DFT results

formula; symmetry; system; method; result; expt.
NiO; R-3m; -1.5% uniaxial strain along [11-20]; MS0; highest spin magnetic moment among all atomic sites 1.598 μ_B; unstrained NiO (rhombohedral, R-3m): ordered moment 2 μB (for Ni, neutron diffraction)
Heusler Co2FeGe; Fm-3m, #225; under uniaxial strain of -1.2% in the [110] direction; LDA; "electronic density of states near the Fermi level (within about 0.2 eV) 1.088 states/eV per atom; mean magnitude of the group velocity on the Fermi surface 2.476 10⁵ m/s; spin polarization near E_F -52.90 %; highest spin magnetic moment among all atomic sites 2.519 μ_B; strain energy -3.995 meV/atom; uniaxial stress (+ tensile, − compressive) 6.541 GPa"; -
BaAg2Sn; R-3m; -; SevenNet-0 (machine-learned potential); K_0 36 GPa; -
Sn4P7N; R3, #146; -; r²SCAN; "electronic density of states near the Fermi level (within about 0.4 eV) 0.210 states/eV per atom; energy of mixing ΔE_mix (reference states: SnN2 and SnP2, both in space group Pa-3) 61.41 meV/atom"; -